[rev-vdW-DF2] CdZn4SeTe4 (space group Imm2): hole mass (harmonic mean over directions) = 0.176 m_e
[OFR2] ordered Rb₀.₈K₀.₂H (space group R3̄m) (remark: doubtful): hole mass (harmonic mean over directions) = 1.039 m_e
[SCAN+rVV10] γ-InSe (space group R3m): hole mass (harmonic mean over directions) = 0.218 m_e; vs lab value: hole mass = 0.73 m_e (γ, in the basal plane, photoluminescence)
[TASK] In2Al2PSb3 (space group Cmm2): hole mass (harmonic mean over directions) = 0.194 m_e
[TASK] MgTl2SiSe4 (space group I-42m): hole mass (harmonic mean over directions) = 0.703 m_e
[rVV10] LuScS₂Br₂ (space group Pmm2), sheet, 2 ML: hole mass (harmonic mean over directions) = 0.452 m_e
[r2SCAN] Li₂ZnSiS₂Te₂ (space group C2): hole mass (harmonic mean over directions) = 1.252 m_e, shear modulus (Hill average) = 18.91 GPa, Young's modulus (Hill average) = 48.98 GPa, highest zone-centre vibration of the computed cell = 503.0 cm⁻¹, Poisson's ratio (Hill average) = 0.295, longitudinal speed of sound in a polycrystal = 4.149 km/s
[r2SCAN] FrICl₂ (space group R3̄m): hole mass (harmonic mean over directions) = 1.584 m_e